PET-MAD-S 1.6 (machine-learned potential) gives HfTaNb₂N₄ (space group P6̄m2, no. 187) an isotropic shear modulus μ (Hill approximation) of 184.3 GPa, a Hill-averaged Young's modulus of 443.4 GPa, an elastic stiffness c11 of 498.3 GPa, an elastic stiffness c12 of 162.7 GPa, an elastic stiffness c13 of 85.34 GPa and an elastic stiffness c33 of 572.0 GPa.